Computed values

Cl substituting for O in Zr5Pb3O in P63/mcm (1 in 4) was studied in PBEsol, where its substitution energy E_sub equals 2.8 eV.